First-principles data

| Compound | Space group | Theory | Remark | E_form [eV atom⁻¹] |
|---|---|---|---|---|
| trigonal SrNiTeO₆ | P312, no. 149 | RPA@r2SCAN | - | -1.62 |
| monoclinic SrGe₂Br₃Cl₃ | Cm, no. 8 | PET-MAD-S 1.6 (machine-learned potential) | doubtful: it includes the strain energy of another functional's geometry | -1.38 |
| cubic Y₆InBiO₂ | Fm3̄m, no. 225 | LDA | - | -1.64 |
| tetragonal ScTiCuGa | P4mm, no. 99 | LDA | - | -0.37 |
| orthorhombic Au₂GeSSe₂ | Cmc2₁, no. 36 | GGA-PBEsol | - | -0.08 |
| orthorhombic LaRhPt | Imma, no. 74 | r2SCAN+SOC | - | -0.97 |
| rhombohedral InSb₃Se₂Te₄ | R3m, no. 160 | rVV10 | - | -0.21 |
| monoclinic Al₂Se₅ | C2/m, no. 12 | r2SCAN+rVV10 | - | -0.68 |
| NbZrC | P3m1 | LDA | - | -0.55 |
| monoclinic Y₅ScSe₃S₃ | Cm, no. 8 | r²SCAN | - | -2.13 |
| Ta2TiWSi4 | Pmm2 | PET-OMAD-S (machine-learned potential) | - | -0.36 |
| tetragonal MnRh₂Sn | I4/mmm, no. 139 | HSE06 | - | -0.78 |
| rhombohedral RbSr₂O₆I | R3̄, no. 148 | PBEsol+D3(BJ) | doubtful: it includes the strain energy of another functional's geometry | -1.99 |
| orthorhombic CuAuSn₈ | C222, no. 21 | LDA | - | -0.07 |
| AgGa2S3I | Cm | GGA-PBEsol | - | -0.58 |
| Sc3Au2Sn3 | P-62m | GGA-PBEsol | - | -0.74 |
| cubic KLiSO₄ | F4̄3m, no. 216 | r²SCAN | - | -2.06 |
| orthorhombic Pb₂MgSe₂Te | Immm, no. 71 | SevenNet-0 (machine-learned potential) | - | -0.69 |
| tetragonal HfIr₂Cu | I4/mmm, no. 139 | revTPSS | doubtful: it includes the strain energy of another functional's geometry | -0.49 |
| rhombohedral Cd₄SSe₂Te | R3m, no. 160 | r2SCAN+SOC | - | -0.70 |
| tetragonal InAlTe₂ | I4/mcm, no. 140 | WC | - | -0.37 |
| rhombohedral ZnCAs₂ | R3̄m, no. 166 | GGA-PBEsol | - | 0.87 |
| CdMg2STe2 | C222 | vdW-DF | - | -0.87 |
| monoclinic Be₃Hg₂Se₃Te₂ | Cm, no. 8 | PET-OMat-S (machine-learned potential) | - | -0.36 |
| stannite Cu₂HgSnS₄ | - | PET-OMAD-S (machine-learned potential) | - | -0.34 |
| orthorhombic AuCuAl | Ama2, no. 40 | GAM | - | -0.16 |
| hexagonal YRuSi | P6̄m2, no. 187 | BEEF-vdW | - | -0.62 |
| tetragonal Hf₂ZrPt | P4/mmm, no. 123 | LDA | - | -0.56 |
| orthorhombic W₂CuRh | Pmm2, no. 25 | HSE06 | - | 0.13 |
| orthorhombic Sn₅Ge₂Si₃ | Imm2, no. 44 | SG4 | doubtful: it includes the strain energy of another functional's geometry | 0.12 |
| tetragonal TiGaAl | P4/nmm, no. 129 | MACE-MPA-0 (machine-learned potential) | - | -0.36 |
| tetragonal CaCuMnGe₂ | I4̄m2, no. 119 | LDA | - | -0.33 |